First-principles data

crystal  symmetry  functional  remark  result
Y(0001) on Sc2O3(110) (bixbyite structure)  -  r2SCAN+rVV10 with HSE06 band edges  -  electron barrier 1.02 eV
P21 Te2O5(001) on Fm-3m Li2Se(110)  -  r2SCAN+rVV10  -  work of separation 0.917 J/m²; shortest distance across 1.81 Å
Im-3m W(110) on C2/c Pd5B2(11-1)  -  r2SCAN+rVV10  -  work of separation 4.24 J/m²; shortest distance across 2.25 Å; contact potential 0.164 eV
Ca2N–single-layer SnO interface  -  r2SCAN+rVV10 with HSE06 band edges  the sheet didn't stay whole; this method failed a lab check: a barrier's change between two contacts, against spectra  electron barrier 1.61 eV; hole barrier 2.38 eV
Y4RuAs3  Pm-3m  r2SCAN  -  density 5.79 g/cm³; energy above competing phases 299 meV/atom; cohesive energy 5.07 eV/atom; states at Fermi level 0.81 per eV per atom
P63mc GaN(10-10) on P42/mnm SnO2(110)  -  r2SCAN+rVV10  -  work of separation 1.46 J/m²; shortest distance across 1.84 Å; interface dipole -0.987 eV
CaY6Te8  Fm-3m  r2SCAN+rVV10  -  shear modulus 33 GPa; Young's modulus 84 GPa
amorphous PYO4 in contact with 4H-SiC  -  dielectric-dependent PBE0  a learned potential made the glass  calculated insulator gap 8.07 eV
WSeS on Mo0.5W0.5S2  -  r2SCAN+rVV10 with HSE06 band edges  -  electron barrier from the lower sheet into the upper -0.00277 eV
half-Heusler DyNiSb (110) contacted by cubic LuRh2 (110)  -  r2SCAN+rVV10 with HSE06 band edges  this method failed a lab check: a barrier's change between two metals on one substrate; 4f levels left out  electron barrier 0.305 eV; hole barrier 0.127 eV
Sb4As3  R-3m  r2SCAN+rVV10  -  net moment 0.00 μB per atom
TaRe  Pm-3m  r2SCAN  -  density 18.84 g/cm³; cohesive energy 8.26 eV/atom; states at Fermi level 0.207 per eV per atom
film of rhombohedral YOF (01-12) on tetragonal Bi2O2Se (112), fit 4  -  r2SCAN+rVV10  -  work of separation 0.602 J/m²; shortest distance across 2.30 Å; interface dipole -0.0869 eV
P6/mmm MgB2(10-11) on F-43m ZnS(110)  -  r2SCAN+rVV10 with HSE06 band edges  this method failed a lab check: a barrier's change between two metals on one substrate  electron barrier 1.35 eV; hole barrier 2.05 eV
tetragonal TlAlF4 (001) covered by cubic NaF (100)  -  r2SCAN+rVV10 with HSE06 band edges  -  valence offset (film less substrate) -1.78 eV; conduction offset (film less substrate) 1.80 eV
triclinic HfZrO4 (001) [baddeleyite (001)] covered by cubic NaF (100)  -  r2SCAN+rVV10 with HSE06 band edges  -  valence offset (film less substrate) -2.42 eV; conduction offset (film less substrate) 1.04 eV
Fm-3m RbF(100) on Pmna PdP2O6(210)  -  r2SCAN+rVV10  -  work of separation 1.03 J/m²; shortest distance across 1.98 Å; interface dipole -3.36 eV
cubic NaCl (100) contacted by orthorhombic Cu2SnTe3 (010)  -  r2SCAN+rVV10 with HSE06 band edges  this method failed a lab check: a barrier's change between two metals on one substrate  electron barrier 3.64 eV; hole barrier 3.04 eV
P21/m ZrTe3(101) on P21/c HfO2(111), fit 2  -  r2SCAN+rVV10 with HSE06 band edges  this method failed a lab check: a barrier's change between two metals on one substrate  electron barrier 2.11 eV; hole barrier 3.56 eV
Pnma YF3(101) on Fd-3m C(110), fit 3  -  r2SCAN+rVV10  -  shortest distance across 2.61 Å
film of fcc Al (100) on monoclinic ZrO2 (111)  -  r2SCAN+rVV10  this method failed a lab check: work of separation  work of separation 1.05 J/m²
film of α-Nd2S3 (100) on orthorhombic LaAsTe (001)  -  r2SCAN+rVV10  -  work of separation 0.909 J/m²; shortest distance across 3.02 Å; interface dipole 0.580 eV
Cmc21 Bi2SiO5(100) on Fm-3m Na2Te(110)  -  r2SCAN+rVV10 with HSE06 band edges  -  valence offset (film less substrate) -1.38 eV; conduction offset (film less substrate) -0.358 eV
film of cubic Ca (100) on cubic NiAl (110)  -  r2SCAN+rVV10  -  work of separation 1.82 J/m²; shortest distance across 2.68 Å; contact potential -2.01 eV